[r2SCAN meta-GGA] (1 0 0)-oriented Au4Pd4NiTa surface in C2/m, NSP calculation: surface energy = 1.1 J/m2
[HSE06 hybrid DFT] barium trititanate (BaTi3O7) in C2/m: calculated band gap = 3.8 eV
[r2SCAN+rVV10] Ga3AsSe3 in Cm, (001) surface: surface energy = 0.6 J/m2
[r2SCAN+rVV10] SnNa4Se4 in P-42_1c: calculated band gap = 2.0 eV; vs lab value: SnNa4Se4 (tetragonal): band gap = 2.17 eV (single crystal)